Computed values

r²SCAN run on BaAc2TiN4 in Cmcm, No. 63 finished: Ti 3d PDOS per atom integrated over occupied states = 2.4, occupied Ti 3d band center relative to the valence band maximum = -2.29 eV, N 2p PDOS per atom integrated over occupied states = 4.1, occupied N 2p band center relative to the valence band maximum = -1.67 eV
r²SCAN run on La4TaN5 in I4, No. 79 finished: N 2p PDOS per atom integrated over occupied states = 4.0, barycentre of the filled part of the N 2p band referenced to the Fermi energy = -3.51 eV
r2SCAN+rVV10 run on CsLiZrSe3 in P21/m, No. 11 finished: Cs 5p PDOS per atom integrated over occupied states = 6.0, occupied Cs 5p band center relative to the valence band maximum = -8.12 eV, Zr 4d PDOS per atom integrated over occupied states = 2.6, Se 4p PDOS per atom integrated over occupied states = 4.9, occupied Se 4p band center relative to the valence band maximum = -1.84 eV
r²SCAN run on CeRu2B2 in Fddd, No. 70 finished: Ce 5d PDOS per atom integrated over occupied states = 2.0, barycentre of the filled part of the Ce 5d band referenced to the Fermi energy = -2.77 eV, Ce 4f PDOS per atom integrated over occupied states = 1.1, barycentre of the filled part of the Ce 4f band referenced to the Fermi energy = -0.61 eV, Ru 4d PDOS per atom integrated over occupied states = 7.2, barycentre of the filled part of the Ru 4d band referenced to the Fermi energy = -2.84 eV
r²SCAN run on Y3Ru2Rh in Cmmm, No. 65 finished: Y 4d PDOS per atom integrated over occupied states = 2.0, barycentre of the filled part of the Y 4d band referenced to the Fermi energy = -1.96 eV, Ru 4d PDOS per atom integrated over occupied states = 7.5, barycentre of the filled part of the Ru 4d band referenced to the Fermi energy = -1.46 eV, Rh 4d PDOS per atom integrated over occupied states = 8.4, barycentre of the filled part of the Rh 4d band referenced to the Fermi energy = -2.20 eV
r²SCAN run on pyrite-type nickel diphosphide finished: Ni 3d PDOS per atom integrated over occupied states = 8.7, barycentre of the filled part of the Ni 3d band referenced to the Fermi energy = -3.18 eV, P 3p PDOS per atom integrated over occupied states = 3.5, barycentre of the filled part of the P 3p band referenced to the Fermi energy = -4.13 eV
r²SCAN run on Ti2VZnN in P4/mmm finished: N 2p PDOS per atom integrated over occupied states = 4.2, barycentre of the filled part of the N 2p band referenced to the Fermi energy = -5.82 eV
r²SCAN run on CsAc2F7 in Cmmm, No. 65 finished: F 2p PDOS per atom integrated over occupied states = 5.6, occupied F 2p band center relative to the valence band maximum = -1.13 eV